DFT results

- TlNbOBr4 in C2: r²SCAN+rVV10 mean atomic volume 27.0 Å^3/atom
- ScAlTa2O8 in P2/m: HSE06 mean atomic volume 11.1 Å^3/atom
- Zr2AlN3 in Immm: r²SCAN-L mean atomic volume 11.0 Å^3/atom
- Cd3ZnTe4 in Cm: MACE-MPA-0+D3(BJ) (machine-learned potential) mean atomic volume 33.4 Å^3/atom
- Mo6B3C in Amm2, -1% biaxial strain in the (001) plane: OFR2 mean atomic volume 11.1 Å^3/atom
- MgZn2O3 in I-4m2, at a pressure of 8 GPa: rigid-ion Morse (force field) mean atomic volume 11.2 Å^3/atom
- Zr4CN3 in P2/m: HSE06 mean atomic volume 12.1 Å^3/atom
- CaZnSi in Cmcm: r²SCAN mean atomic volume 21.0 Å^3/atom